Task: estimate the PBE0-D3(BJ)/SMD//B3LYP-D4 result for the aqueous cleavage of the Ti-O bond of Ti(OH)2F-OTi(OH)3 (a cluster model of TiO2) by OH⁻ (3 further explicit waters, etchant at 1 mol/L, hydrolysis) (remark: this method missed its lab check; the metal has fewer neighbors than in many solids, so may react far more easily than its film; the metal may hold too few waters; ωB97M-V's barriers on metals are below measured ones; forms with a further bridge, which can be much lower, were left out).
Answer: Gibbs energy barrier at 25 °C (largest rise from the reactants or any minimum reached first) 47.9 kJ/mol and log10 of the Eyring rate per bond in s⁻¹ (25 °C, 1 mol/L of etchant) 4.4

Task: estimate the DFT-r2SCAN result for a Ga atom (bonded to 4 O at 1.81 to 1.89 Å) (the 3rd highest in coupling of 4 such) in low-density a-InGaZnO4 (ρ = 4.75 g/cm³) (undefected host, quenched structure no. 8) (remark: such values missed their lab check; a learned potential made the glass; the sign means little, as η is near 1).
Answer: quadrupole coupling C_Q of ⁷¹Ga 9.4 MHz and field-gradient asymmetry η 0.96

Q: What does DFT-r2SCAN give for a freestanding (0001) thin film (t = 2.99 nm) of Ru (space group P6_3/mmc) (slab of 14 atomic layers, ordered N adlayer (7.9 atoms/nm²) on the top surface, 300 K, transport along [11-20]) (remark: not checked against measurements)?
A: The ballistic conductance per width is 49.1 G₀/nm, the ballistic conductance per cross-sectional area is 1.27 ×10¹⁵ S/m², the ratio to the bulk's ballistic conductance per area is 0.873, the ratio to the bulk's conductivity (at the same constant relaxation time) is 0.655 and the ratio to the clean film's ballistic conductance (along the same crystal direction) is 0.847.

Q: What does DD-r2SCAN give for the complex formed by Ga at a substitutional site and an interstitial C atom in diamond cubic Si (space group Fd-3m) (net spin moment: 1 μB for charge 0, 0 μB for charge -1, metastable defect configuration for charge 0)?
A: The mass-weighted displacement ΔQ between the charge states (0/-1) is 1.02 amu^½ Å and the largest displacement of an atom between the charge states (0/-1) is 0.12 Å.

Task: estimate the DFT-PBEsol result for GaN in the flat-layer P6_3/mmc-type hexagonal structure (planarity imposed), 8.33% of cation sites occupied by B (zero pressure, one Ga44B4N48 SQS) (remark: not checked against measurements).
Answer: lattice constant a 3.215 Å and lattice constant c 4.944 Å

Q: What does LAK + Boltzmann transport with a constant mean free path give for Rb2Zn5Sb4 (space group Cmcm) (crystal structure from r2SCAN, cell edges b, a, c in order of increasing length) (remark: the same calculation in r2SCAN missed its lab check; without dispersion, so weakly bound layers or chains may lie too far apart; its Fermi surface is small, so slight doping could change this greatly; it has a gap, or nearly one, in some functional, so may be no metal; a component's sign depends on the scattering that is assumed; so anisotropic that a polycrystal's value can lie far from the mean)?
A: The ordinary weak-field Hall coefficient at 295 K (negative if electron-like) (field along a) is -2550 ×10⁻¹⁰ m³/C, the ordinary weak-field Hall coefficient at 295 K (negative if electron-like) (field along b) is -1650 ×10⁻¹⁰ m³/C, the ordinary weak-field Hall coefficient at 295 K (negative if electron-like) (field along c) is -123 ×10⁻¹⁰ m³/C and the ordinary weak-field Hall coefficient at 295 K (negative if electron-like) (averaged over directions) is -1440 ×10⁻¹⁰ m³/C.

Q: What does rev-vdW-DF2 on r2SCAN+rVV10 geometries give for the reaction Si-O + H2O → Si-OH + H-O of one molecule with one Si-O bond in a-Al2SiO5 (local geometry of one site picked for a low-energy final state: 1.61 Å bond from the attacked Si (4 O ligands) to the leaving O (bound to 1 Si and 1 Al, 113° apart)) (remark: the same calculation in r2SCAN+rVV10 missed its lab check on reaction energies; a learned potential made the glass; other bonds change too; the search is unsure in glasses with a metal)?
A: The reaction energy (from the free gas and the empty glass, negative if favourable) is -0.83 eV.

Task: estimate the B2GP-PLYP-D3(BJ)//ωB97X-D3(BJ) result for gaseous IrI3⁻ (doublet, anion of: iridium triiodide) (remark: a ground state's spin is unsure).
Answer: electronic energy of the quartet relative to the doublet 0.20 eV